Computed values

PBE+D3(BJ) gives W₃NbSe₂Te₆ (space group Pm, No. 6) a ΔHf of -0.27 eV/atom. DFT (PBE) predicts that a freestanding sheet of bismuth sulfide (Bi₂S₃) has an electron affinity χ of 5.36 eV. r2SCAN meta-GGA predicts that In₄N₂PSb (space group Cm, No. 8) has an a-axis length of 13.57 angstrom, a unit-cell parameter b of 3.817 angstrom, a unit cell dimension c of 6.940 angstrom, a ρ of 5.982 g/cm^3, a mean nearest-neighbour distance of 2.301 angstrom and a β angle of the conventional unit cell of 98.58 degrees. DFT-LDA gives Sn₂ZrTiO₆ (space group Amm2, No. 38) (biaxially strained by +0.75% in the (001) plane) a theoretical Eg (direct) of 1.928 eV. DFT (PBE) gives ordered Hf₀.₅Ti₀.₅N (space group Pmmn, No. 59) a ρ of 9.845 g/cm^3, a mean nearest-neighbour distance of 2.185 angstrom, an a-axis length of 3.066 angstrom, a unit-cell parameter b of 5.308 angstrom, a unit cell dimension c of 5.273 angstrom and a Ti-site bond length averaged over the 6 nearest neighbours of 2.178 angstrom. PBE+SOC gives TaNbFe4In2 (space group R-3m) (+1.2% biaxial strain in the (0001) plane) a theoretical energy band gap of 0.00 eV. r²SCAN0 predicts that Hg₄SSeTe₂ (space group P4̄2m, No. 111) (fixed Cd₄SSeTe₂ cell) (remark: doubtful: the run may have ended in a false, metastable or unconverged electronic or spin state) has a theoretical energy band gap of 0.49 eV. DFT-LDA predicts that lutetium hexaboride (LuB₆) (space group Pm3̄m, No. 221) has a cell volume per atom of 9.3 Å^3/atom. DFT (PBEsol) predicts that BaSrNb2O6 (space group P4/mmm) (at 10 GPa) has a cell volume per atom of 12.6 Å^3/atom. DFT (PBE) gives HfNb₂CN₂ (space group P3m1, No. 156) (biaxially strained by -1% in the (112̄0) plane) an electronic density of states near the Fermi level (within about 0.2 eV) of 0.408 states/eV per atom. PET-OMat-S (machine-learned potential) predicts that ordered SnS₀.₅Se₀.₅ (space group Fd3̄m, No. 227) has a cell volume per atom of 26.4 Å^3/atom. DFT (PBE) gives CoNiGeSi (space group Pm, No. 6) (biaxially strained by +1% in the (001) plane) a cell volume per atom of 13.0 Å^3/atom. SevenNet-l3i5 (machine-learned potential) predicts that Mg2CdZnO4 (space group R3m) has a cell volume per atom of 10.7 Å^3/atom. PBE+D3(BJ) predicts that Cd₂PI (space group R3m, No. 160) (+1.5% biaxial strain in (0001), no Poisson relaxation) (remark: without LO-TO splitting) has a top zone-centre optical mode of 299 cm⁻¹. DFT (PBEsol) gives VMnAg₅ (space group Cm, No. 8) (under +2.25% shear between [010] and [001]) (remark: not the ground state) a magnetic moment of 0.94 μ_B/atom. HSE06@PBE predicts that CdZn₂O₃ (space group Cmc2₁, No. 36) has a theoretical Eg (direct) of 1.752 eV. WC gives a sheet of VSnS2Se2 a magnetic moment of 0.13 μ_B/atom. DFT (PBEsol) predicts that baddeleyite-type hafnium oxide has a reciprocal of the direction-averaged inverse hole effective mass of 2.332 m0. DFT (PBEsol) gives Ni2GeSi (space group Pmm2) (-1% biaxial strain in the (001) plane) (remark: doubtful) a strain energy of 2.372 meV per atom. r2SCAN meta-GGA predicts that GaAlPSb (space group Pmm2, No. 25) (biaxially strained by -2% in the (010) plane) has a strain energy of 9.113 meV per atom and an average in-plane normal stress (+ tensile, − compressive) of -3.033 GPa. PW91 gives Pb₂SnTiO₆ (space group Amm2, No. 38) an electron band mass of 0.49 m0. LAK predicts that SrBi₂TiO₆ (space group R32, No. 155) has a reciprocal of the direction-averaged inverse hole effective mass of 0.595 m0. MACE-MPA-0 (machine-learned potential) gives a freestanding sheet of WSeTe (biaxially strained in plane by +1.5%) a frequency of the lowest Γ-point optical mode (negative values denote imaginary frequencies) of 130.8 cm⁻¹. MS2 predicts that HfZrTiN3 (space group P3m1) (+3% biaxial strain in the (0001) plane) (remark: doubtful: the k-mesh, or the interpolation on it, may be too coarse) has an electronic density of states near the Fermi level (within about 0.2 eV) of 0.348 states/eV per atom.